Computed values

compound; system; functional; remark; result
Ru(0001) (clean surface); "reaction Hf(OiPr)4 → C12H27HfO4* + H* (by C-H scission; Hf(OiPr)4 = tetraisopropoxohafnium) at a full inhibitor layer of butanethiol (bound by BuSH → C4H9S* + ½ H2; 5.7 per nm²), supercell area 1.57 nm², p_gas = 10 Pa"; transition-state theory on rev-vdW-DF2//r²SCAN+rVV10; "not checked against measurements; from a constrained structure, not a true saddle; the inhibitors move aside, over an unknown barrier; with estimated vibrations"; "Arrhenius activation energy of the reaction from the adsorbed state (250 °C) 3.83 eV; log10 of the rate constant of the reaction from the adsorbed state in s⁻¹ (250 °C) -25.5; log10 of the reaction probability per collision (250 °C) -39.5"
amorphous SiO₂ with 4.1 OH/nm²; "reaction Mo(CO)6 → Mo(CO)5* + CO at a full inhibitor layer of acetic acid (bound by AcOH + OH* → C2H3O2* + H2O; 3.4 per nm²), less one molecule per cell,, supercell area 1.45 nm², p_gas = 10 Pa"; transition-state theory on optB88-vdW//r²SCAN+rVV10; "not checked against measurements; one patch of a glass that a learned potential made; the slab has a lower form; with estimated vibrations"; "Arrhenius activation energy of the reaction from the adsorbed state (250 °C) 1.27 eV; log10 of the rate constant of the reaction from the adsorbed state in s⁻¹ (250 °C) 0.9; log10 of the reverse rate constant in s⁻¹ (250 °C) 9.8; Arrhenius activation energy of desorption of the gaseous product (250 °C) 0.16 eV; log10 of the rate constant of desorption of the gaseous product in s⁻¹ (250 °C) 12.0; log10 of the reaction probability per collision (250 °C) -9.1"
Cu(111) (clean surface); "reaction Hf(NEtMe)4 → C12H31HfN4* + H* (by C-H scission; Hf(NEtMe)4 = tetrakis(ethylmethylamido)hafnium) at a full inhibitor layer of 3-hexyne (bound by hexyne → C6H9* + ½ H2; 2.7 per nm²), supercell area 1.48 nm², p_gas = 10 Pa"; transition-state theory on r²SCAN+rVV10; "not checked against measurements; an unconfirmed saddle; the inhibitors move aside, over an unknown barrier; with estimated vibrations"; "Arrhenius activation energy of the reaction from the adsorbed state (250 °C) 1.41 eV; log10 of the prefactor of the reaction from the adsorbed state in s⁻¹ (250 °C) 12.4; log10 of the rate constant of the reaction from the adsorbed state in s⁻¹ (250 °C) -1.2; log10 of the reaction probability per collision (250 °C) -14.9"
amorphous Si₃N₄ slab terminated by F (4.3 per nm²) and NH (4.3 per nm²); reaction Mo(CO)6 → Mo(CO)5* + CO, supercell area 1.16 nm², p_gas = 10 Pa; transition-state theory on rev-vdW-DF2//r²SCAN+rVV10; "this method missed its lab check on sticking probabilities; its edge-sharing tetrahedra may be unusually reactive; one patch of a glass that a learned potential made; the slab has a lower form"; "Arrhenius activation energy of the reaction from the adsorbed state (250 °C) 1.37 eV; log10 of the rate constant of the reaction from the adsorbed state in s⁻¹ (250 °C) -0.1; log10 of the reverse rate constant in s⁻¹ (250 °C) 6.1; log10 of the reaction probability per collision (250 °C) -13.2"